DFT results

| Compound | System | Functional | Remark | Result |
|---|---|---|---|---|
| hydrogen-terminated Si0.5Ge0.5 (100) in the 2×1 reconstruction with singly capped dimer atoms | one impact of a neutral 25 eV Ar atom, normal incidence, aimed 0.1 Å from the highest Si atom, on a line passing 0.50 Å from an H 1.4 Å above the top and 0.10 Å from an Si at the top, slab at 0 K, depths below the host's highest atom, negative above it | r2SCAN molecular dynamics | one trajectory, not a mean | kinetic energy of the projectile at t = 1.2 fs 25.00 eV; kinetic energy of the projectile at t = 7.1 fs 24.88 eV; kinetic energy of the projectile at t = 13.1 fs 23.98 eV; kinetic energy of the projectile at t = 18.9 fs 21.07 eV; kinetic energy of the projectile at t = 25.5 fs 17.56 eV; kinetic energy of the projectile at t = 32.5 fs 7.73 eV |
| WS2 (monolayer) | one impact of a neutral 25 eV Ar atom, normal incidence, aimed 0.1 Å from the center of the widest gap in the top layer, impact parameters 1.73 and 1.87 Å to two top-layer S atoms, slab temperature 0 K, depth measured from the topmost host atom (negative above it) | r2SCAN molecular dynamics | one trajectory, not a mean | kinetic energy of the projectile at t = 80.7 fs 0.21 eV; kinetic energy of the projectile at t = 164.4 fs 0.61 eV; kinetic energy of the projectile at t = 195.8 fs 10.30 eV; kinetic energy of the projectile at t = 204.8 fs 11.47 eV; kinetic energy of the projectile at t = 222.1 fs 11.66 eV |
| (2×1)-O phase on Mo(110), with half a monolayer of O in threefold hollow sites | one impact of a neutral 50 eV Ar atom, incident at 30° from the normal, on a line that passes 0.18 Å from Mo at the top and 1.82 Å from O 1.1 Å above the top, slab at 0 K, depths below the host's highest atom, negative above it | r2SCAN molecular dynamics | one trajectory, not a mean | kinetic energy of the projectile at t = 24.7 fs 5.48 eV; kinetic energy of the projectile at t = 35.4 fs 10.25 eV; kinetic energy of the projectile at t = 45.3 fs 11.56 eV; kinetic energy of the projectile at t = 54 fs 11.77 eV; kinetic energy of the projectile at t = 62.6 fs 11.80 eV; kinetic energy of the projectile at t = 71.2 fs 11.78 eV |
| fluorinated monoclinic HfO2(-111), with 18.3 F per nm², after adding 6.1 HF per nm² | one impact of a neutral 25 eV Ar atom, perpendicular impact, aimed 1.12 Å laterally from a H atom 2.2 Å beneath the top and 0.58 Å from an O atom 2.9 Å beneath the top, 0 K slab, at the instant of greatest force on the projectile | r2SCAN molecular dynamics | the total energy wasn't well conserved; one trajectory, not a mean | projectile kinetic energy Ek 11.90 eV |
| initially clean buckled-dimer Si(100)-p(2×2) with 13.5 F atoms added per nm² | one impact of a neutral 15 eV Ar atom, normal impact, in-plane distance from the aim point 0.72 Å for F (height 1.0 Å) and 1.81 Å for Si (depth 0.2 Å), sample at 0 K, depths referenced to the topmost host atom, negative outward | r2SCAN molecular dynamics | one trajectory, not a mean | kinetic energy of the projectile at t = 1.3 fs 15.01 eV; kinetic energy of the projectile at t = 8.9 fs 14.90 eV; kinetic energy of the projectile at t = 16.7 fs 13.55 eV; kinetic energy of the projectile at t = 25.5 fs 7.09 eV; kinetic energy of the projectile at t = 39.7 fs 3.52 eV; kinetic energy of the projectile at t = 55.8 fs 2.53 eV |
| amorphous SiO2 with Si-CH3 at a density of 4.1 nm⁻² | one impact of a neutral 50 eV Ar atom, θi = 0°, impact parameters 0.98 Å to H (1.2 Å above the top) and 1.54 Å to H (1.4 Å above the top), T = 0 K, depth zero at the host's topmost atom and positive inward | r2SCAN molecular dynamics | the total energy wasn't well conserved; one trajectory, not a mean; a learned potential made the glass | kinetic energy of the projectile at t = 27.8 fs 28.41 eV; kinetic energy of the projectile at t = 33 fs 25.79 eV; kinetic energy of the projectile at t = 60.3 fs 19.02 eV; kinetic energy of the projectile at t = 103.3 fs 5.41 eV; kinetic energy of the projectile at t = 187.6 fs 2.54 eV; kinetic energy of the projectile at t = 269.8 fs 3.05 eV |